1. monoclinic Pt2Ca6O [#14]: DFT (r2SCAN) electronic density of states N(E_F) with SO coupling 0.34 per eV per atom, E_coh with spin-orbit coupling 4.05 eV atom⁻¹
2. Ba6NiAu2 [Pnnm]: DFT (r2SCAN) electronic density of states N(E_F) with SO coupling 0.64 per eV per atom